Calculated properties

When TiSnSe4 in P3m1 (+1% equibiaxial strain in (0001)) is calculated with PET-MAD-S 1.6+D3(BJ) (machine-learned potential), the E_strain is 2.119 meV/atom and the average in-plane stress (tensile positive) is 1.364 GPa.
When Cu2InAlO4 in C2/m (uniaxial [100] strain of -0.5%) is calculated with DFT (PBE), the E_strain is 0.260 meV/atom and the uniaxial stress σ (positive in tension) is -1.340 GPa.
When kesterite Cu2ZnSnS4 (+1% equibiaxial strain in (001)) is calculated with DFT (PBEsol), the E_strain is 0.915 meV/atom and the average in-plane stress (tensile positive) is 0.829 GPa.
We ran DFT (PBEsol) on TlScF4 in P4/mmm (+3% uniaxial strain along [001], other dimensions held) and found that its E_strain is 2.916 meV/atom and its uniaxial stress σ (positive in tension) is 1.856 GPa.
We ran revPBE+D3(BJ) on In4PAs2Sb in Cm (-2.25% biaxial strain in the (001) plane, other dimensions held) and found that its E_strain is 11.90 meV/atom and its average in-plane stress (tensile positive) is -3.103 GPa.
When Pd3Bi2Se2 in C2/m (-1% equibiaxial strain in (100)) is calculated with PET-OMat-S (machine-learned potential), the E_strain is 0.854 meV/atom and the average in-plane stress (tensile positive) is -0.600 GPa.
When Y2ScNbO7 in Cm (-1.2% equibiaxial strain in (010)) is calculated with PET-OMAD-S (machine-learned potential), the E_strain is 2.270 meV/atom and the average in-plane stress (tensile positive) is -1.971 GPa.
When Si6GeC5 in P31m (uniaxial [11-20] strain of -1.5%) is calculated with PET-MAD-S 1.6+D3(BJ) (machine-learned potential), the E_strain is 3.047 meV/atom and the uniaxial stress σ (positive in tension) is -5.667 GPa.
When L10 FeNi (-1% equibiaxial strain in (001)) is calculated with EAM (force field), the E_strain is 1.212 meV/atom and the average in-plane stress (tensile positive) is -1.955 GPa.
We ran PET-OMat-S (machine-learned potential) on NbTi3Si4 in Pmmm (-1.2% equibiaxial strain in (001)) and found that its E_strain is 2.886 meV/atom and its average in-plane stress (tensile positive) is -2.497 GPa.
When Al4SbP3 in P-43m (-1% uniaxial strain along [001]) is calculated with DFT (PBEsol), the E_strain is 0.506 meV/atom and the uniaxial stress σ (positive in tension) is -0.728 GPa.
When ZrNbN2 in P4/mmm (-3% uniaxial strain along [110], other dimensions held) is calculated with PET-OMat-S (machine-learned potential), the E_strain is 19.16 meV/atom and the uniaxial stress σ (positive in tension) is -18.86 GPa.
We ran DFT-LDA on SnGeSe2 in Pmn2_1 (+3.6% equibiaxial strain in (010)) and found that its E_strain is 15.70 meV/atom and its average in-plane stress (tensile positive) is 2.652 GPa.
We ran PET-MAD-S 1.6 (machine-learned potential) on C49 TiSi2 in Cmcm (shear strain of +1.5% between the [100] and [010] directions) and found that its E_strain is 1.152 meV/atom and its shear stress is 1.721 GPa.
When Fe2CoNi5 in Pmmm (-2.4% equibiaxial strain in (100)) is calculated with MEAM (force field), the E_strain is 11.98 meV/atom and the average in-plane stress (tensile positive) is -7.343 GPa.
We ran PET-MAD-S 1.6 (machine-learned potential) on anhydrite (CaSO4) in Cmcm (-4.5% biaxial strain in the (010) plane, other dimensions held) and found that its E_strain is 31.39 meV/atom and its average in-plane stress (tensile positive) is -9.950 GPa.
When TaW3Se5Te3 in Pm (+0.75% uniaxial strain along [100]) is calculated with PBE+D3(BJ), the E_strain is 0.590 meV/atom and the uniaxial stress σ (positive in tension) is 1.153 GPa.
When AgAl3 in P4/mmm (-1% biaxial strain in the (001) plane) is calculated with EAM (force field), the E_strain is 1.094 meV/atom and the average in-plane stress (tensile positive) is -1.070 GPa.
We ran r2SCAN meta-GGA on NaNbO3 in R3m (+1.6% biaxial strain in the (0001) plane) and found that its E_strain is 5.224 meV/atom and its average in-plane stress (tensile positive) is 4.294 GPa.
When beta-Si3N4 (uniaxially strained by +1.5% along [0001], zero transverse strain) is calculated with PET-OMat-S (machine-learned potential), the E_strain is 3.716 meV/atom and the uniaxial stress σ (positive in tension) is 7.321 GPa.
We ran CHGNet 0.3.0+D3(BJ) (machine-learned potential) on GeSiO4 in P6_3 (-2% equibiaxial strain in (0001)) and found that its E_strain is 2.823 meV/atom and its average in-plane stress (tensile positive) is -1.504 GPa.
When Cd6ZnS7 in Cm (+3.38% shear strain between [100] and [010]) is calculated with Stillinger-Weber (force field), the E_strain is 3.592 meV/atom and the shear stress is 1.419 GPa.
We ran rigid-ion Morse (force field) on SnSi3O8 in C2/m (uniaxial [010] strain of -1%) and found that its E_strain is 1.040 meV/atom and its uniaxial stress σ (positive in tension) is -3.696 GPa.
We ran rigid-ion Morse (force field) on Mg5ZnO6 in C2/m (+4.5% shear strain between [001] and [010]) and found that its E_strain is 5.743 meV/atom and its shear stress is 4.356 GPa.